Computed values

| Compound | Space group | Case | Method | Hydrostatic stress per unit linear strain (3B, three times the bulk modulus) [GPa] |
|---|---|---|---|---|
| PtAl2 | Fm-3m | fluorite-type structure, in hydrostatic tension | r²SCAN | 427 |